β-Si₃N₄ (0001) with surface densities of 6.0 nm⁻² for NH₂ and 6.0 nm⁻² for NH, N atom (in CH5GaN; bonded to 2 H and Ga; accepting 2 H bonds from N, donating an H bond to N) of the adsorbed product of the step N-GaMe2* + NH3 → N-GaMe(NH2)* + CH4 (earlier: GaMe3 binds at N-H and loses Me as CH4), adsorbed at an areal density of 0.67/nm² / HSE06 ΔSCF on r2SCAN+rVV10 geometries (remark: its lab check passed, but had no case like this; the product may have lower forms) / N 1s binding energy (referenced to the vacuum level of the adsorbate-free surface, calibrated to one measured line) 401.23 eV / XPS chemical shift of N 1s from the substrate component 0.79 eV
(101) surface of α-cristobalite SiO₂ bearing 2.4 trimethylsiloxy and 2.4 OH groups per square nanometer, N atom (in a molecule with no bond to the surface; bonded to 2 H and C; accepting an H bond from O, donating 2 H bonds to O) of intact adsorbed aniline, adsorbed at an areal density of 0.61/nm² / PBEsol ΔSCF on r2SCAN+rVV10 geometries (remark: its lab check passed, but had no case like this; one of several forms of this termination) / N 1s binding energy (referenced to the vacuum level of the adsorbate-free surface, calibrated to one measured line) 403.92 eV
TiN(111), with a full layer of O in the places of the next N, and H on one O in three, N atom (in C6H19N2Si, which has no bond to the surface; bonded to 2 C and Si) of reacted SiMe2(NMe2)2 (turned into C6H19N2Si (with H from the slab, with no bond to the surface)), coverage 1.08 per nm² / PBEsol ΔSCF on r2SCAN+rVV10 geometries (remark: its lab check passed, but had no case like this; an idealized termination; other products may be lower; the hole is probably overscreened in this small cell; a charge-transfer final state, so the main line may lie higher) / binding energy E_b of the nitrogen 1s level with respect to the Fermi energy after calibration to one experimental line 400.75 eV / XPS chemical shift of N 1s from the substrate component 3.32 eV
bare Mo(110), N atom (bonded to C and N, and to Mo of the surface) of intact adsorbed 1,2,4-triazole, coverage 0.89 per nm² / PBEsol ΔSCF on r2SCAN+rVV10 geometries (remark: its lab check passed, but had no case like this) / binding energy E_b of the nitrogen 1s level with respect to the Fermi energy after calibration to one experimental line 398.87 eV